## Na₃BO₃ (P2₁/c), holes
HSE06 with spin–orbit coupling results
remark: The holes are so heavy that they may hop rather than move in bands, which the calculation assumes
S (900 K, doping 1e+18 cm⁻³): 857 uV/K
S (900 K, doping 1e+19 cm⁻³): 658 uV/K
S (900 K, doping 1e+20 cm⁻³): 460 uV/K
S (900 K, doping 1e+21 cm⁻³): 260 uV/K